Computed values

monoclinic La3 N6 Pa2 Th1 in C2/m, #12; r2SCAN; electrons per atom (filled shells, La 5d): 1.8; band centre from the Fermi level (filled shells, La 5d): -2.07 eV; electrons per atom (filled shells, La 4f): 0.2; band centre from the Fermi level (filled shells, La 4f): -2.34 eV; electrons per atom (filled shells, Th 6d): 1.8; band centre from the Fermi level (filled shells, Th 6d): -3.15 eV
orthorhombic As1 Co1 H1 O5 Sr1 in P212121, #19; HSE06; computed least direct gap: 4.13 eV
triclinic Ag4 Al3 in P-1, #2; r2SCAN; mean Bader charge (Ag): -0.63 e; mean Bader charge (Al): 0.84 e
Zr5Ga2Si2 in Cmce; r2SCAN; permittivity at 633 nm (ε1): 4.5; permittivity at 633 nm (ε2): 20
trigonal As2 Pd3 Y1 in P-3m1, #164; r2SCAN; permittivity at 633 nm (ε1): -0.83; permittivity at 633 nm (ε2): 7.6
triclinic C15H15N5O4 in P-1, #2; r2SCAN+rVV10; computed least direct gap: 1.54 eV
orthorhombic Ga2 Ge1 Pd5 in Pbam, #55; r2SCAN; states at the Fermi level per eV per atom of its element (Pd 4d): 0.28; states at the Fermi level per eV per atom of its element (Ga 4s): 0.059; states at the Fermi level per eV per atom of its element (Ga 4p): 0.42; states at the Fermi level per eV per atom of its element (Ge 4s): 0.086; states at the Fermi level per eV per atom of its element (Ge 4p): 0.31
triclinic ordered Rb0.5Na0.5NpBr4 in P-1, #2; r2SCAN+rVV10 shifted to the HSE06 gap; refractive index at long wavelengths: 1.77; electronic permittivity: 3.14; refractive index at 589 nm: 1.81; birefringence at long wavelengths: 0.104; birefringence at 589 nm: 0.130; Abbe number: 24